Computed values

gas-phase dissociative ionization e⁻ + BH(OEt) → B(OEt)⁺ + H + 2 e⁻ by B2GP-PLYP-D3(BJ)//ωB97X-D3(BJ) (remark: not checked against measurements) -> thermochemical threshold Eth(0 K) 11.00 eV
gas-phase dissociative electron attachment e⁻ + Al(CH2Ph)Cl2 → AlCl2 + CH2Ph⁻ by PBE0-D3(BJ)//ωB97X-D3(BJ) (remark: not checked against measurements) -> thermochemical threshold Eth(0 K) 2.05 eV
gas-phase dissociative electron attachment e⁻ + GaH3(NHMe2) → GaH3⁻ + HNMe2 by B2GP-PLYP-D3(BJ)//ωB97X-D3(BJ) (remark: not checked against measurements) -> thermochemical threshold Eth(0 K) 0.87 eV
gas-phase dissociative electron attachment e⁻ + Zr(NEtMe)2 → Zr(NEtMe)⁻ + NEtMe by ωB97M-V//ωB97X-D3(BJ) (remark: not checked against measurements; a ground state's spin is unsure; spin-contaminated) -> thermochemical threshold Eth(0 K) 3.34 eV
formation of CH2SiH3⁻ and neutral CH2SiH3 by electron attachment to gas-phase (CH2SiH3)2, parent molecule: 1,4-disilabutane by B2GP-PLYP-D3(BJ)//ωB97X-D3(BJ) (remark: not checked against measurements) -> thermochemical threshold Eth(0 K) 2.54 eV
the gas-phase dissociative ionization e⁻ + C3F6 → CF2CFCF2⁺ + F + 2 e⁻, parent molecule: hexafluoropropene by CCSD(T)//ωB97X-D3(BJ) -> thermochemical threshold Eth(0 K) 12.96 eV
electron-impact cracking of BOCl2 gas to BOCl⁺ + Cl + 2e⁻ by ωB97M-V//ωB97X-D3(BJ) (remark: not checked against measurements) -> thermochemical threshold Eth(0 K) 13.43 eV
I⁻ + C2H5⁺ ion-pair channel of gas-phase C2H5I under electron impact, parent molecule: iodoethane by ωB97M-V//ωB97X-D3(BJ) (remark: not checked against measurements) -> thermochemical threshold Eth(0 K) 7.35 eV
the gas-phase ion-pair formation e⁻ + GeBr3I → GeBr3⁺ + I⁻ + e⁻ by CCSD(T)//ωB97X-D3(BJ) (remark: not checked against measurements) -> thermochemical threshold Eth(0 K) 7.53 eV
dissociative electron attachment to gas-phase SeO(OH)2 yielding O⁻ and Se(OH)2 by CCSD(T)//ωB97X-D3(BJ) (remark: not checked against measurements) -> thermochemical threshold Eth(0 K) 2.74 eV
dissociative ionization of gaseous IrF2(NH2) to IrF2⁺ + NH2 + 2e⁻ by electron impact by CCSD(T)//ωB97X-D3(BJ) (remark: not checked against measurements) -> thermochemical threshold Eth(0 K) 13.23 eV
dissociative (e,2e) ionization of gas-phase Co(CO)(NO)(N2) to NO⁺ and neutral Co(CO)(N2) by r²SCAN-D4//ωB97X-D3(BJ) (remark: not checked against measurements; the double hybrid and the other functionals disagree) -> thermochemical threshold Eth(0 K) 11.80 eV
gas-phase dissociative electron attachment e⁻ + InMe2(OSiH3) → InMe(OSiH3) + CH3⁻ by CCSD(T)//ωB97X-D3(BJ) (remark: not checked against measurements) -> thermochemical threshold Eth(0 K) 2.60 eV
gas-phase dissociative ionization e⁻ + Si(OH)3(OEt) → Si(OH)3 + OEt⁺ (rearranged) + 2 e⁻ by ωB97M-V//ωB97X-D3(BJ) (remark: not checked against measurements) -> thermochemical threshold Eth(0 K) 11.58 eV
Cl⁻ + CBr⁺ ion-pair channel of gas-phase CClBr under electron impact by r²SCAN-D4//ωB97X-D3(BJ) (remark: not checked against measurements) -> thermochemical threshold Eth(0 K) 8.79 eV
gas-phase dissociative electron attachment e⁻ + CF2=CFCH=CH2 → CH2CHCCF2 + F⁻, parent molecule: 1,1,2-trifluoro-1,3-butadiene by PBE0-D3(BJ)//ωB97X-D3(BJ) (remark: not checked against measurements) -> thermochemical threshold Eth(0 K) 1.49 eV
the gas-phase ion-pair formation e⁻ + ZrCpBr → ZrCp⁺ + Br⁻ + e⁻ by ωB97M-V//ωB97X-D3(BJ) (remark: not checked against measurements) -> thermochemical threshold Eth(0 K) 7.04 eV
the gas-phase dissociative electron attachment e⁻ + RuO2Br → RuOBr + O⁻ by PBE0-D3(BJ)//ωB97X-D3(BJ) (remark: not checked against measurements; a ground state's spin is unsure) -> thermochemical threshold Eth(0 K) 3.36 eV
the gas-phase dissociative electron attachment e⁻ + AsH(NHMe)2 → As(NHMe)2 + H⁻ by PBE0-D3(BJ)//ωB97X-D3(BJ) (remark: not checked against measurements) -> thermochemical threshold Eth(0 K) 2.24 eV
dissociative ionization of gaseous Mo(CO)(N2) to Mo(N2)⁺ + CO + 2e⁻ by electron impact by B2GP-PLYP-D3(BJ)//ωB97X-D3(BJ) (remark: not checked against measurements; a ground state's spin is unsure) -> thermochemical threshold Eth(0 K) 7.54 eV
dissociative electron attachment to gas-phase GeF3(NH2) yielding F⁻ and GeF2(NH2) by ωB97M-V//ωB97X-D3(BJ) (remark: not checked against measurements) -> thermochemical threshold Eth(0 K) 1.98 eV
H⁻ + TaHF2⁺ ion-pair channel of gas-phase TaH2F2 under electron impact by B2GP-PLYP-D3(BJ)//ωB97X-D3(BJ) (remark: not checked against measurements) -> thermochemical threshold Eth(0 K) 10.59 eV
electron-attachment-induced fragmentation of vapor-phase TaH2F2 into TaHF2⁻ and neutral H by ωB97M-V//ωB97X-D3(BJ) (remark: not checked against measurements) -> thermochemical threshold Eth(0 K) 2.25 eV
the gas-phase dissociative electron attachment e⁻ + TaMe2 → TaMe⁻ + CH3 by CCSD(T)//ωB97X-D3(BJ) (remark: not checked against measurements; spin-contaminated) -> thermochemical threshold Eth(0 K) 2.32 eV
the gas-phase ion-pair formation e⁻ + ZrCl4(SMe2) → ZrCl3(SMe2)⁺ + Cl⁻ + e⁻ by ωB97M-V//ωB97X-D3(BJ) (remark: not checked against measurements) -> thermochemical threshold Eth(0 K) 7.29 eV
gas-phase dissociative electron attachment e⁻ + GaHMeCl → GaMeCl + H⁻ by B2GP-PLYP-D3(BJ)//ωB97X-D3(BJ) (remark: not checked against measurements) -> thermochemical threshold Eth(0 K) 2.73 eV
electron-induced heterolysis ZnF(NH2) → ZnF⁺ + NH2⁻ in the gas phase by B2GP-PLYP-D3(BJ)//ωB97X-D3(BJ) (remark: not checked against measurements) -> thermochemical threshold Eth(0 K) 12.26 eV
the gas-phase dissociative electron attachment e⁻ + AlMe2(CH2Ph) → AlMe2 + CH2Ph⁻ by r²SCAN-D4//ωB97X-D3(BJ) (remark: not checked against measurements) -> thermochemical threshold Eth(0 K) 1.98 eV
gas-phase dissociative ionization e⁻ + Ir(chd) → Ir⁺ + chd + 2 e⁻, chd: 1,3-cyclohexadiene by CCSD(T)//ωB97X-D3(BJ) (remark: not checked against measurements; a large triples correction; includes a large, rough spin-orbit shift; a ground state's spin is unsure) -> thermochemical threshold Eth(0 K) 11.13 eV
the gas-phase dissociative electron attachment e⁻ + Ga(SiH3)2 → Ga(SiH3)⁻ + SiH3 by PBE0-D3(BJ)//ωB97X-D3(BJ) (remark: not checked against measurements) -> thermochemical threshold Eth(0 K) 0.82 eV
gas-phase dissociative ionization e⁻ + IrCp(CO)(PMe3) → Ir(CO)(PMe3)⁺ + Cp + 2 e⁻ by r²SCAN-D4//ωB97X-D3(BJ) (remark: not checked against measurements) -> thermochemical threshold Eth(0 K) 10.53 eV
the gas-phase ion-pair formation e⁻ + WI2 → WI⁺ + I⁻ + e⁻ by PBE0-D3(BJ)//ωB97X-D3(BJ) (remark: not checked against measurements) -> thermochemical threshold Eth(0 K) 7.85 eV